Calculated properties

optB88-vdW//rev-vdW-DF2 predicts that the elementary step Si3H8* → SiH3SiHSiH3* + H* on the Co/Si-terminated CoSi(100) surface precovered by 2.6 acac nm⁻² (1.56 nm² cell, acac: acetylacetonate) (remark: not checked against measurements; an adsorbate has partly split; it may split as it lands) has a reaction energy for separately adsorbed reactants and products of 0.11 eV.
binary-encounter-Bethe (BEB) theory on G0W0 levels//ωB97X-D3(BJ) predicts that gaseous Ge(dmamp)2 (name: bis(1-dimethylamino-2-methyl-2-propoxo)germanium) (remark: not checked against measurements) has an electron energy at the ionization cross section maximum of 74 eV.
r2SCAN ΔSCF predicts that a Zn atom (neighbours O at 1.86, 1.91 and 1.94 Å; nearest metal Zn at 2.76 Å; 2.15 Å from the defect) at an O vacancy (charge +2; the missing O was bonded to 3 Zn; nearest metals Zn at 2.1 Å, Zn at 2.7 Å, Zn at 2.7 Å, Ga at 3.2 Å and Zn at 3.3 Å) in amorphous Ga-Zn mixed oxide with a molar Ga-to-Zn ratio of 1:2 (remark: not checked against measurements; a learned potential made the glass; includes a lasting rearrangement of the glass; without the cell's charged background, about 0.2 eV higher per unit of positive charge) has a zinc 2p core-level binding energy minus its mean value in the film without defects of 0.66 eV.
binary-encounter-Bethe (BEB) theory on G0W0 levels//ωB97X-D3(BJ) predicts that gaseous IrO2(OH)2 (name: dihydroxodioxoiridium) (remark: not checked against measurements) has a Maxwellian electron-impact ionization rate coefficient at Te = 2 eV of 1.6e-16 m³/s, a Maxwellian electron-impact ionization rate coefficient at Te = 3 eV of 1.6e-15 m³/s, a Maxwellian electron-impact ionization rate coefficient at Te = 5 eV of 1.2e-14 m³/s and a Maxwellian electron-impact ionization rate coefficient at Te = 10 eV of 7e-14 m³/s.
rev-vdW-DF2 predicts that an ordered monolayer of the alcohol C12H26O (R-OH → RO* + H*, R = dodecyl, H* on a surface anion) on bare tetragonal SrTiO3(001), TiO2-ended (coverage 3.3 molecules nm⁻², 1 per surface cell) (remark: this kind of calculation missed its lab check; such changes were mostly too negative) has a work function shift ΔΦ on coating (vacuum-level step, excluding band bending) of -0.65 eV.
DFT (r2SCAN) gives a germanium-on-aluminum substitution paired with an yttrium-on-aluminum substitution in 2H-aluminum nitride (charge state +1) (remark: such values missed their lab check) an initial-state chemical shift of the nitrogen 1s binding energy for one atom 1.2 Å from the centre of the defect, referenced to the perfect lattice of 0.88 eV, an initial-state chemical shift of the nitrogen 1s binding energy for one atom 2.4 Å from the centre of the defect, referenced to the perfect lattice of 1.50 eV, an initial-state chemical shift of the nitrogen 1s binding energy for one atom 2.5 Å from the centre of the defect, referenced to the perfect lattice of 1.44 eV, an initial-state ΔEB(N 1s), defective minus perfect crystal, for a single atom 2.7 Å from the defect centre (lower signed value of 2 site types there) of -0.03 eV, an initial-state N 1s core-level shift (CLS, binding-energy scale) from pristine bulk for one atom in the shell 2.7 Å from the defect center, higher in value of the shell's 2 site classes of 0.17 eV and an initial-state ΔEB(N 1s), defective minus perfect crystal, for a single atom 3.3 Å from the defect centre (lower signed value of 2 site types there) of 0.88 eV.
DFT (r2SCAN) gives an O atom (bonded to 1 In, 1 Ga and 1 Zn; 2.80 Å from the defect) at an O vacancy with one H 4.2 Å away (charge -1; as H on metal; the missing O was bonded to 1 In and 3 Zn; the metals nearest to the vacant site are Ga at 1.5 Å, In at 1.8 Å, Zn at 2.5 Å, Zn at 2.6 Å and Zn at 3.3 Å) in a-InGaZnO (In:Ga:Zn = 1:1:4) (remark: not checked against measurements; a learned potential made the glass; metals trap two of the electrons, and in HSE06 such forms are almost never as stable as charge +1; without the cell's charged background, about 0.2 eV higher per unit of positive charge; with the core hole its sign may differ) an O 1s XPS binding energy shift (initial-state approximation) referenced to the mean of all O sites in the defect-free film of -0.25 eV and an initial-state ΔBE(O 1s) vs. the same atom without the defect of -0.21 eV.
RPBE on r2SCAN geometries predicts that dissolved Mn in NiSi2 [Fm-3m] (rich limits set by the pure elements or spontaneous vacancies, ignoring other compounds) (remark: not checked against measurements) has an equilibrium Ea for interstitial diffusion from the ground-state site, Ni-rich of 4.16 eV and an equilibrium Ea for interstitial diffusion from the ground-state site, Si-rich of 4.67 eV.